Computed values

| formula | system | functional | remark | d_min(N_ads-Ti_surf) [Å] |
|---|---|---|---|---|
| 1,2,4-triazole adsorbed on TiN(111), with a full layer of O in the places of the next N | coverage 1.08 × 10¹⁴ cm⁻², molecular state | rev-vdW-DF2 | an idealized termination; a bond of the surface opens | 2.12 |